Within r2SCAN+rVV10, the reaction C2H5O* + H2O → EtOH + OH* at a full inhibitor layer of ethanol (bound by EtOH + OH* → C2H5O* + H2O; 3.4 per nm²) on a-MoO3 surface (4.1 OH nm⁻²) representing the native oxide of molybdenum (lateral cell area: 1.46 nm²) (remark: one patch of a glass that a learned potential made) is found to have a lower bound on the saddle-point imaginary frequency of 197 cm^-1 and a zero-point energy difference between the transition state and the separated reactants of 0.02 eV.

Within optB88-vdW//r2SCAN+rVV10, the reaction RuO4 → RuO3* + O* at a full inhibitor layer of 1-octanethiol (bound by OctSH → C8H17S* + ½ H2; 5.7 per nm²), less one molecule per cell, on bare Ru(0001) (1.57 nm² cell) (remark: not checked against measurements; the reference layer relaxed to a lower form) is found to have a ΔE, separated reactants → adsorbed products of -3.93 eV.

Within HSE06-D3(BJ)//r2SCAN+rVV10, (cyclopentadienyl)tris(dimethylamido)hafnium adsorbed on a full inhibitor layer of octylphosphonic acid (bound by OctPO3H2 + OH* → PC8H17O3* + H* + H2O; 5.0 per nm²) on OH-terminated amorphous HfO2 (6.7 OH nm⁻²) (lateral cell area: 1.19 nm²) (remark: not checked against measurements; one patch of a glass that a learned potential made; the reference layer relaxed to a lower form) is found to have an E_ads of the molecule (negative = bound) of -0.61 eV.

The reaction [C6H5O]* + MoCl5 → Cl* + [C6H5O]MoCl4 at a full inhibitor layer of phenol (bound by phenol + OH* → C6H5O* + H2O; 4.1 per nm²), less one molecule per cell, on OH-terminated amorphous SiO2 (4.1 OH nm⁻²) (10 Pa gas pressure, 1.45 nm² cell) was studied in transition-state theory on optB88-vdW//r2SCAN+rVV10 (remark: not checked against measurements; one patch of a glass that a learned potential made; the slab has a lower form; with estimated vibrations), where its k_B T² d ln k_des/dT for the gaseous product at 400 °C equals 1.15 eV and its log10 of the rate coefficient for desorption of the gaseous product in s⁻¹ at 400 °C equals 11.0.

Within transition-state theory on rev-vdW-DF2//r2SCAN+rVV10, the reaction [C2H6N]* + Hf(MeCp)2Me2 → Me* + [C2H6N]Hf(MeCp)2Me (Hf(MeCp)2Me2 = dimethylbis(methylcyclopentadienyl)hafnium) at a full inhibitor layer of bis(dimethylamino)dimethylsilane (bound by SiMe2(NMe2)2 → SiC4H12N* + C2H6N*; 1.3 per nm²) on clean (110) facet of W (10 Pa gas pressure, 1.48 nm² cell) (remark: not checked against measurements; from a constrained structure, not a true saddle; with estimated vibrations) is found to have a log10 of the rate constant from the adsorbed state in s⁻¹ at 250 °C of -13.8.

Within transition-state theory on rev-vdW-DF2//r2SCAN+rVV10, the reaction Co(iPr-amd)2 → C16H33CoN4* + H* (by C-H scission, with the H going to the surface's N; Co(iPr-amd)2 = bis(N,N'-diisopropylacetamidinato)cobalt) on bare TiN(100) (1.78 nm² cell, gas at 10 Pa) (remark: this method missed its lab check on sticking probabilities; the adsorbed molecule has a nearly broken bond) is found to have an Arrhenius parameter E_a for the rate constant from the adsorbed state at 250 °C of 0.99 eV, a log10 of the rate constant from the adsorbed state in s⁻¹ at 250 °C of 1.9 and a log10 of the gross forward rate per site in s⁻¹ at 250 °C, not corrected for the reverse reaction of 1.4.

Within optB88-vdW//r2SCAN+rVV10, MoF6 adsorbed on Co(0001) slab carrying a complete H adlayer in the fcc hollows (lateral cell area: 0.84 nm²) (remark: not checked against measurements; crowded by its periodic images; the adsorbed molecule is an ion) is found to have an E_ads of the molecule (negative = bound) of -0.63 eV.

Tricarbonyl(trimethylenemethane)ruthenium adsorbed on a full inhibitor layer of HCOOH (bound by HCOOH → CHO2* + ½ H2; 6.7 per nm²), less one molecule per cell, on clean (111) facet of Cu (lateral cell area: 1.48 nm²) was studied in r2SCAN+rVV10 (remark: not checked against measurements), where its E_ads of the molecule (negative = bound) equals -0.79 eV.

The reaction O-[C3H9Si]* + Hf(NMe2)4 → O-Hf(NMe2)3* + [C3H9Si]NMe2 (Hf(NMe2)4 = tetrakis(dimethylamido)hafnium) at a full inhibitor layer of (dimethylamino)trimethylsilane (bound by SiMe3(NMe2) + H* → SiC3H9* + C2H7N; 3.3 per nm²), less one molecule per cell, on Si0.5Ge0.5(100), with OH on each dimer's Si and H on its Ge, on alternate sides of the row (1.22 nm² cell) was studied in r2SCAN+rVV10 (remark: not checked against measurements; from a constrained structure, not a true saddle; one random arrangement of the alloy), where its E_TS relative to the separated reactants equals 1.52 eV and its barrier height measured from the adsorbed state equals 2.31 eV.

Within transition-state theory on rev-vdW-DF2//r2SCAN+rVV10, the reaction MoO2Cl2 → MoO2Cl* + Cl* at a full inhibitor layer of (dimethylamino)trimethylsilane (bound by SiMe3(NMe2) → SiC4H12N* + CH3*; 1.1 per nm²) on bare WC(0001), ending in W (0.88 nm² cell, gas at 10 Pa) (remark: not checked against measurements; an upper limit; with estimated vibrations) is found to have a log10 of the reaction probability per surface collision at 400 °C of 0.0.

Within RPBE//r2SCAN+rVV10, the reaction Ru(dmbd)(CO)3 → C9H9O3Ru* + H* (by C-H scission; Ru(dmbd)(CO)3 = tricarbonyl(2,3-dimethylbutadiene)ruthenium) on clean NiSi(010) (Pnma setting, b the shortest axis) (lateral cell area: 1.13 nm²) (remark: r2SCAN+rVV10 missed its lab check on barriers; a lower path may exist; the slab has a lower form) is found to have an E_TS relative to the separated reactants of 1.67 eV.

The reaction O-H* + MoCl5 → O-MoCl4* + HCl at a full inhibitor layer of butanethiol (bound by BuSH + OH* → C4H9S* + H2O; 3.1 per nm²), less one molecule per cell, on OH-terminated amorphous Ta2O5 (4.7 OH nm⁻²) (lateral cell area: 1.27 nm²) was studied in optB88-vdW//r2SCAN+rVV10 (remark: not checked against measurements; from a constrained structure, not a true saddle; one patch of a glass that a learned potential made; the products lie above the transition state; the slab has a lower form), where its E_TS relative to the separated reactants equals -0.59 eV and its shift of the transition-state energy by the inhibitor, inhibited less uninhibited surface, each at its best site equals 1.52 eV.